With HSE06 on r2SCAN geometries, we obtain for a Ga atom (bonded to 5 O; 3.89 Å from the defect) at interstitial H (charge +1; as a hydroxyl; nearest metals Ga at 2.3 Å, In at 2.4 Å, Ga at 2.5 Å, In at 2.7 Å and Ga at 2.8 Å) in amorphous In-Ga oxide (In:Ga = 1:5) (remark: such values missed their lab check; a learned potential made the glass; the sign means little, as η is near 1) a ⁷¹Ga quadrupolar coupling constant C_Q of 9.8 MHz.